With r2SCAN+D4, we obtain for AgCl3Mg (space group P21/m, monoclinic) (remark: doubtful: it includes the strain energy of another functional's geometry) an energy relative to the R-3 structure of 16.04 meV/atom.